Calculated properties

crystal, space group, case, functional, remark, result, measured
Sc2GeSe, "R-3m, rhombohedral", -, DFT-PBEsol, -, density of states within about 0.2 eV of the Fermi level 0.247 states/eV per atom; mean Fermi velocity 5.105 10⁵ m/s, -
L12 Co3Ta, -, ε_biax = +1.5% in the (001) plane, vdW-DF-cx, -, "density of states within about 0.2 eV of the Fermi level 1.012 states/eV per atom; mean Fermi velocity 2.472 10⁵ m/s; energy relative to the unstrained cell 6.359 meV/atom; mean in-plane stress, positive in tension 5.743 GPa", -
hcp strontium, "P6_3/mmc, hexagonal", -, DFT-PBEsol, -, density of states within about 0.2 eV of the Fermi level 1.486 states/eV per atom; mean Fermi velocity 2.236 10⁵ m/s; shear modulus (Hill average) 6.88 GPa; Young's modulus (Hill average) 17.35 GPa; energy relative to the fcc structure 1.99 meV/atom; Poisson's ratio (Hill average) 0.260, "Sr (Fm-3m): Young's modulus = 15.7 GPa, Poisson's ratio = 0.284; Sr (fcc, Fm-3m): shear modulus = 6.08 GPa (298 K, annealed)"
Sn4NiPd, "P4/mmm, tetragonal", at p = 6 GPa, r²SCAN+rVV10, -, density of states within about 0.2 eV of the Fermi level 0.351 states/eV per atom, -
Mo4SnPN2, P-6m2, on the lattice of Ti4SnPN2, DFT-PBEsol, -, density of states within about 0.2 eV of the Fermi level 0.772 states/eV per atom, -
A15 SnV3, "Pm-3n, cubic", ε_biax = +1% in the (001) plane, r²SCAN+SOC, -, "density of states within about 0.2 eV of the Fermi level 1.347 states/eV per atom; energy relative to the unstrained cell 2.446 meV/atom; mean in-plane stress, positive in tension 2.395 GPa", -
Pd3In, P63/mmc, -, DFT-r2SCAN, -, density of states within about 0.2 eV of the Fermi level 0.663 states/eV per atom, -
ordered LaP0.5Sb0.5, "P4/mmm, tetragonal", -, DFT-r2SCAN, -, density of states within about 0.2 eV of the Fermi level 0.055 states/eV per atom, -
V2ZrCN2, "Imm2, orthorhombic", -, DFT-HSE06, -, density of states within about 0.2 eV of the Fermi level 0.408 states/eV per atom, -
ordered Sr0.5Ca0.5Br, "R-3m, rhombohedral", -, DFT-HSE06, -, density of states within about 0.2 eV of the Fermi level 0.398 states/eV per atom; mean Fermi velocity 3.673 10⁵ m/s; shear modulus (Hill average) 3.87 GPa; Young's modulus (Hill average) 9.80 GPa; elastic constant C11 19.32 GPa; elastic constant C12 6.40 GPa, -
ordered HfTa0.5Nb0.5Ge, "P-4m2, tetragonal", -, DFT-HSE06, -, density of states within about 0.2 eV of the Fermi level 0.274 states/eV per atom; shear modulus (Hill average) 78.81 GPa; Young's modulus (Hill average) 204.4 GPa; elastic constant C11 225.5 GPa; elastic constant C12 189.2 GPa; elastic constant C13 83.63 GPa, -
Ge2C, I41/amd, -, DFT-HSE06, -, density of states within about 0.2 eV of the Fermi level 0.048 states/eV per atom, -
NiRuSc2, "P4/mmm, tetragonal", at p = 20 GPa, AM05, doubtful, density of states within about 0.2 eV of the Fermi level 0.395 states/eV per atom; mean Fermi velocity 4.036 10⁵ m/s, -
AlCuIr2, "P4mm, tetragonal", -, DFT-r2SCAN, -, "density of states within about 0.2 eV of the Fermi level 0.733 states/eV per atom; mean Fermi velocity 3.569 10⁵ m/s; Drude plasma energy (mean over directions) 5.114 eV; Drude plasma energy (in the basal plane) 5.924 eV; Drude plasma energy (along c) 2.877 eV; resistivity times mean free path, ρλ (mean over directions) 9.061 10⁻¹⁶ Ω m²", -
Al5NAs4, Imm2, on the lattice of Ga5NAs4, DFT-PBEsol, -, density of states within about 0.2 eV of the Fermi level 0.020 states/eV per atom, -
PdPtTe4, "P-3m1, trigonal", -, WC, "doubtful: the average over energy may be far from the value at the Fermi level itself, and can even change the other way", density of states within about 0.2 eV of the Fermi level 0.466 states/eV per atom, -